DFT results

Task: estimate the HSE06 hybrid DFT result for Ni₂O₄Si spinel (+1.6% biaxial strain parallel to (110)).
Answer: calculated band gap Eg 4.53 eV

Task: estimate the LC-ωPBE result for Al₂BaSe₄ in Cccm, no. 66.
Answer: calculated band gap Eg 8.88 eV